{"formula": "Mg2SeCl2", "sg": "P-3m1, No. 164", "xc": "TM", "calculated energy gap [eV]": 3.24}
{"formula": "ScNb2Mg", "sg": "P4/mmm, No. 123", "xc": "HISS", "calculated energy gap [eV]": 0.00}